We ran r2SCAN on Zr4Mn3Fe3Ni2 (space group Amm2) and found that its modulus of rigidity is 79 GPa and its Young's modulus is 196 GPa.